DFT results

[DFT-HSE06] Cs2PdPt2Se4 (Fmmm) (remark: doubtful: it includes the strain energy of another functional's geometry): mixing energy relative to Cs2Pt3Se4 and Cs2Pd3Se4 in the Fmmm structure = -3.905 meV atom⁻¹